* rhombohedral C4 F6 (space group R-3m): rVV10 computed direct band gap 5.822 eV
* trigonal C5 Ge1 Si4 (space group P3m1): evGW@r²SCAN computed direct band gap 4.261 eV